Simulation summary

crystal  system  functional  remark  r_min(Li–F), charge state q = +1 [angstrom]  distance of the Li atom from the lattice site, charge +1 [angstrom]  r_min(Li–F), charge state q = 0 [angstrom]  distance of the Li atom from the lattice site, charge 0 [angstrom]  r_min(Li–F), charge state q = -1 [angstrom]  distance of the Li atom from the lattice site, charge -1 [angstrom]
alpha-AlF3  Al-site Li  HSE06  this charge state isn't settled  1.80  0.10  1.76  0.35  1.77  0.31